Compound; Symmetry; System; Theory; Remark; Result
CF2 adsorbed on AlN(10-10) with one NH2 on each top Al and one H on each top N; -; molecularly adsorbed at 1.08 per nm²; ωB97M-V//r2SCAN+rVV10; "not checked against measurements; at best metastable, as a reacted form is lower in r2SCAN+rVV10"; adsorption energy, defined as E(adsorbate/surface) − E(surface) − E(free adsorbate) -0.93 eV
hydroxylated α-Al2O3(0001) with a bridging OH density of 15.3 nm⁻²; -; "band of the wag of CH2 bonded to C and Ru (mixed with the bend of OH bonded to two Al; 2 modes per cell) at the reacting site after the step Ru(dmbd)(CO)3 → Ru(dmbd)(CO)2* + CO (dmbd = 2,3-dimethylbutadiene), simulation cell of 1.4 nm²"; rev-vdW-DF2; "such values missed their lab check in r2SCAN+rVV10; the product may have lower forms"; intensity-weighted mean harmonic frequency 947 cm^-1
BN (boron nitride); F-43m; S_N-O_N, spin-1/2 center with charge +1, near-Cs symmetry; PBEsol on HSE06 geometries; this charge is never the stable one; "total boron spin population 0.71 electrons; total nitrogen spin population 0.16 electrons; total oxygen spin population 0.07 electrons; total sulfur spin population 0.06 electrons"
Ge (germanium); -; Pb_Ge center, charge-neutral; HSE06 (partly with r2SCAN force constants) + T-matrix; not checked against measurements; lowest phonon scattering resonance frequency (sharp or broad) from phase-shift analysis 1.6 THz
boundary diffusion of B along the commensurate (coincidence) Ir(111)/3C-SiC(111) interface, Si termination; -; 4:3 coincidence cell, rotation angle 30°, SiC strained by 1.9% and 1.9%; PBEsol; "the same calculation in r2SCAN missed its lab check; an idealized interface"; "activation energy for migration of interstitial B along [-101] 2.47 eV; activation energy for migration of interstitial B along [1-21] 2.47 eV"
bixbyite In2O3; Ia-3; Mo on In's site, charge +2, spin 1/2, on the In site with 6 O at a mean 2.19 Å, about C2 symmetry, nucleus: In with 6 O at 2.10 to 2.30 Å, 3.87 Å from the atom with the most spin, mean of 2 alike; DD-PBE0 on HSE06 geometries; -; "e²Qq/h of ¹¹⁵In -163 MHz; local spin population from Voronoi analysis 0.001 electrons"
CuI(ads) → Cu(ads) + I(ads) on Al-terminated θ-CuAl2(001) with 6.2 co-adsorbed C2H5 per nm² present beforehand; -; A = 1.46 nm²; harmonic transition-state theory on RPBE//rev-vdW-DF2; "the surface itself rearranges; the layer rearranges into a lower form than its reference; an adsorbed atom has sunk below the surface; the layer has a lower arrangement that the search missed; the barrier may be too high, as the path starts above the reactants' lowest state; the saddle has no imaginary mode on a rigid slab"; log10 kb (s⁻¹ per site, unit coverages) at 300 °C 6.4
splitting of surface-bound SiH2Cl2 into adsorbed SiH2Cl and one chlorine adatom on the silicon-terminated (112) face of tetragonal WSi2 precovered with 12.9 oxygen atoms per square nanometer; -; A = 1.24 nm²; RPBE//rev-vdW-DF2; "not checked against measurements; the surface itself rearranges; may include a further rebuilding of the surface"; ΔE_rxn (species adsorbed separately) -0.06 eV
rutile germania; -; Tc_Ge center, charge +2, spin 1/2, about D2h symmetry, nucleus: Ge with 6 O at 1.85 to 1.99 Å, 3.5 Å from the atom with the most spin, mean of 4 alike; HSE06; the sign means little, as η is near 1; "e²qQ/h of ⁷³Ge -21.6 MHz; ηQ 0.96"
ferroelectric orthorhombic hafnia; -; Zr_Hf-Y_Hf, charge 0, spin 1/2, about C1 symmetry, nucleus: Hf with 7 O at 2.03 to 2.25 Å, 2.25 Å from the atom with the most spin; r2SCAN on HSE06 geometries; "the electron may be partly the host's own; the isotropic part lacks core polarization"; "A_iso(¹⁷⁷Hf) -9.36 MHz; ¹⁷⁷Hf anisotropic hyperfine parameter b (A∥ = a + 2b) 0.32 MHz"
Si–N bond cleavage by aqueous OH⁻ in the silicon nitride cluster model SiF3-NHSiF3; -; 3 extra explicit H2O, [etchant] = 1 M, associative pathway; LC-ωPBE-D3(BJ)/SMD//B3LYP-D4; this method missed its lab check; "Gibbs energy change ΔG for forming the prereaction complex from the separated reactants at 25 °C -30.2 kJ mol⁻¹; first transition-state Gibbs energy referenced to infinitely separated reactants (silicon–oxygen bond formation and 2 hydrogen transfers, 25 °C) 5.8 kJ mol⁻¹; relative free energy ΔG of the adduct IM1 at 25 °C (separated reactants taken as zero) -98.4 kJ mol⁻¹; Gibbs free energy of the second intermediate (adduct) relative to the separated reactants at 25 °C -61.9 kJ mol⁻¹; G(TS3) − G(separated reactants) at 25 °C for Si–N bond breaking with 2 H transfers -18.0 kJ mol⁻¹; Gibbs free energy of the product complex relative to the separated reactants at 25 °C -110.5 kJ mol⁻¹"
GaN(0001), with three Cl for every four top Ga atoms; -; reaction Ga* + Cl* + NH3(g) → Ga(NH2)* + HCl(g) at a top Ga atom (originally bonded to 3 N and 2 Cl), 1.05 nm² cell; r2SCAN+rVV10; "not checked against measurements; the polar slab has an unscreened field"; ΔE_rxn for the ligand-uptake step 0.15 eV
added chlorine atom in amorphous TiSi; -; single supercell, highest TS on the easiest percolation path, d(Ti) = 2.18, 2.24, 2.35 Å, w/o ZPE; RPBE on rescaled r2SCAN geometries; "not checked against measurements; one hop may have a higher saddle; for H in metallic glasses such barriers are mostly above the measured ones; a learned potential made the glass"; permeation activation energy (per atom, referenced to gas-phase Cl2) 2.63 eV
reaction SiH3N(CH3)2* → SiH2N(CH3)2* + H* on Si-terminated PtSi(011) (axes b < a < c) precovered with 3.8 CH3 per nm²; -; A = 1.58 nm²; harmonic transition-state theory on optB88-vdW//rev-vdW-DF2; "the same calculation in rev-vdW-DF2 missed its lab check on clean surfaces' barriers; may be too fast, as any rise to the separated fragments isn't counted"; "log10(kf/s⁻¹) at 200 °C 7.5; log10(kf/s⁻¹) at 300 °C 8.3; log10(kf/s⁻¹) at 400 °C 8.9"
CH3CHI adsorbed on Mo(110) already carrying 10.7 F adatoms per square nanometre; -; A = 1.12 nm²; rev-vdW-DF2; "the layer rearranges into a higher form than its reference, and a lower one may exist; an adsorbed state may be short-lived; the layer has a lower arrangement that the search missed"; "sum of net atomic Bader charges over the adsorbate -0.23 e; adsorbate-induced work function change -0.64 eV; harmonic ν_max of the adsorbate 3044 cm^-1"
clean C54-TiSi2(001) slab; -; F atom (bonded to Si, and to Ti of the surface) of intact adsorbed SiF2, 0.64 nm⁻² coverage; PBEsol ΔSCF on r2SCAN+rVV10 geometries; "not checked against measurements; the thin slab distorts; the surface is metastable, as it has a lower form; a bond of the surface opens"; ΔBE(F 1s) vs. F bonded to Si in SiF2(g) (adsorbate-free surface work function Φ added) -3.39 eV
amorphous In-Zn-O with In:Zn = 2:1; -; "In atom (neighbours O at 2.07, 2.18, 2.18, 2.20 and 2.32 Å; H at 2.00 Å; nearest metal In at 3.06 Å; 2.0 Å from the defect) at an O vacancy holding one H (charge 0; as H on metal; the missing O was bonded to 3 In; nearest metals In at 1.8 Å, In at 2.3 Å, In at 2.3 Å, Zn at 3.1 Å and In at 3.5 Å)"; HSE06 on r2SCAN geometries; "a learned potential made the glass; it may ionize in a larger cell; this form is never the stable one in HSE06"; "local s spin magnetization inside the PAW sphere 0.013 electrons; p component of the local spin magnetization in the PAW sphere 0.014 electrons; d component of the site-projected spin magnetisation (PAW sphere) 0.010 electrons"
GaAs(110) slab with 0.7 HCl per nm² adsorbed on its originally bare surface; -; removal of one surface atom as GaCl(g), cell area 1.35 nm²; rev-vdW-DF2//r2SCAN+rVV10; "not checked against measurements; an upper bound"; ΔE_rem (minimum over sites found, any ligands supplied by the surface) 2.07 eV
polar Pca2₁ ZrO2 with cation-site fractions of 3.12% Mg and 3.12% W; -; σ = 0, one Zr30MgWO64 SQS supercell, coherent polarization reversal with polar/spacer layer exchange; HSE06 on r2SCAN+rVV10 geometries; "the band's highest image may be no saddle; another path to the same state is lower"; calculated Eg (at the transition state) 4.52 eV
MoSi2 (molybdenum disilicide); I4/mmm; S_i migration; PBEsol on rescaled r2SCAN geometries; not checked against measurements; "classical energy barrier to three-dimensional migration (no ZPE) 1.20 eV; migration energy Em for three-dimensional diffusion including r2SCAN ZPE 1.16 eV"
Ge vacancy near the interface of pseudomorphic Si on Si0.75Ge0.25(001); -; 7.5 angstroms inside the Si0.75Ge0.25 from interface 1, at a site with 2 Ge and 2 Si bonds; HSE06; "one site in one model; includes a wider rearrangement of the stack; this method missed its lab check"; "effective electron correlation energy, U_eff, of the defect in charge state +1 0.17 eV; effective electron correlation energy, U_eff, of the defect in charge state 0 0.40 eV"
Si(001)-(2×1):H surface, apart from the reacting sites; -; reaction InCl3(g) → InCl2* + Cl* (dissociative adsorption) at neighbouring atoms of two dimers in one row (bare Si and bare Si), surface supercell of 2.36 nm²; rev-vdW-DF2//r2SCAN+rVV10; not checked against measurements; reaction energy relative to the separated reactants -3.22 eV
hydroxylated α-cristobalite SiO2(101) with 4.9 single silanols per nm²; -; "reaction O-Co(C5H5)* + MeOH → O-Co(OMe)* + CpH (co-reactant's ligand exchange; following O-H* + CoCp2 → O-Co(C5H5)* + CpH; the grafted Co is bonded to one O and one OH of the surface), surface supercell of 1.63 nm²"; transition-state theory on r2SCAN+rVV10; "this method missed its lab check on barriers; a spin crossing wasn't calculated; its electronic state is in doubt; the products lie above the transition state; the reference surface isn't in its lowest form; the reference surface relaxed to a lower form"; "log10(k/s⁻¹) from the adsorbed state at 100 °C 1.3; log10(k/s⁻¹) from the adsorbed state at 200 °C 3.8; log10(k/s⁻¹) from the adsorbed state at 300 °C 5.4; log10(k/s⁻¹) from the adsorbed state at 400 °C 6.5"
reaction of surface-bound HfF4 with one hydrogen adatom to yield HfF3 and HF, both adsorbed, on the Si-terminated (210) face of HfSi (b axis shortest, a axis longest); -; -; harmonic transition-state theory on rev-vdW-DF2; this method missed its lab check on barriers; "log10 of the forward rate constant in s⁻¹ at 200 °C, per site at unit coverages -9.2; log10 of the forward rate constant in s⁻¹ at 300 °C, per site at unit coverages -5.0; log10 of the forward rate constant in s⁻¹ at 400 °C, per site at unit coverages -2.1; log10 kb (s⁻¹ per site, unit coverages) at 300 °C 9.9"
amorphous Ga-Zn-O with Ga:Zn = 1:5; -; "O atom (bonded to 4 Zn; 3.74 Å from the defect) at an O vacancy (charge +2; the missing O was bonded to 1 Ga and 2 Zn; nearest metals Ga at 2.4 Å, Zn at 2.7 Å, Zn at 2.7 Å, Zn at 2.7 Å and Zn at 2.8 Å)"; HSE06 on r2SCAN geometries; "such values missed their lab check; a learned potential made the glass"; nuclear quadrupole coupling constant C_Q of ¹⁷O 1.41 MHz
IrSi (iridium monosilicide); Pnma; Ag impurity, chemical-potential range limited by precipitation of the pure elements or by vacancies forming spontaneously, without other compounds as competing phases; PBEsol on r2SCAN geometries; "the same calculation in r2SCAN missed its lab check; this route is in doubt"; "Q (V_Ir mechanism, equilibrium, Ir-rich, from the most stable site) 4.89 eV; Si-rich equilibrium activation enthalpy of diffusion via V_Ir, with its most stable site as the zero of energy 3.44 eV"
Pt; Fm-3m; step along [010] on the (100) surface, unreconstructed, one layer high, from the vicinal (501) surface with terraces 9.8 Å wide; r2SCAN+rVV10 on rescaled PBEsol geometries; this method missed its lab check; "formation energy per step-edge period 217 meV; step formation energy β per unit length 55.2 meV/Å"
reaction Ru(C6H6)(chd)* + O* → Ru(cyclo[CCHCHCHCHCH])(chd)* + OH* on Ru(10-15) precovered with 5.9 O per nm²; -; 1.69 nm² cell, chd: 1,3-cyclohexadiene; optB88-vdW//rev-vdW-DF2; "the same calculation in rev-vdW-DF2 missed its lab check on clean surfaces' barriers; the layer rearranges into a higher form than its reference, and a lower one may exist; an adsorbate's ring lies on the surface, and has nearly left its metal; the search may have missed a lower arrangement of the layer"; barrier height from the separately adsorbed reactants 1.35 eV
gas-phase ligand exchange NbCp(CO)4 + AlCl3 → NbCl(CO)4 + AlCpCl2; -; -; PW6B95-D3(BJ)//ωB97X-D3(BJ); not checked against measurements; H(products) − H(reactants) at 298 K 150.6 kJ mol⁻¹
Si in place of Hf paired with a vacancy of O at the 180° domain wall on (100) in polar orthorhombic (Pca21) Hf0.5Zr0.5O2; -; with the tetragonal pattern reversed and the polar layers in register, cations ordered in planes that alternate along c, charge 0, defect at (0, 0, 0) and (0.25, -0.25, 0.25) of the non-polar parent's cell, 3-fold O site, one defect per 51 Å² of wall; r2SCAN on r2SCAN+rVV10 geometries; "not checked against measurements; the defect partly reverses its neighbours"; absolute value of the defect energy difference between the two domains 0.032 eV
bare, unpassivated (100) TiN; -; "N atom (in C9H24N3Zr; bonded to 2 C and Zr, and to Ti of the surface; one of 2 alike) of the adsorbed product of the step Zr(NEtMe)4 → Zr(NEtMe)3* + NEtMe*, 0.86 nm⁻² coverage"; r2SCAN ΔSCF on r2SCAN+rVV10 geometries; "not checked against measurements; the product may have lower forms"; initial-state part of the N 1s shift (relative to N bonded to 2 C and Zr in gaseous Zr(NEtMe)4, after adding the adsorbate-free surface's work function) 1.00 eV
amorphous In-Ga-O with In:Ga = 2:1; -; "Ga atom (bonded to 6 O; 3.60 Å from the defect) at an O vacancy (charge 0; the missing O was bonded to 2 In and 1 Ga; nearest metals Ga at 1.5 Å, In at 1.9 Å, In at 2.4 Å, In at 3.2 Å and Ga at 3.3 Å)"; LAK on r2SCAN geometries; "such values missed their lab check; a learned potential made the glass"; ⁷¹Ga quadrupolar coupling constant C_Q 19.8 MHz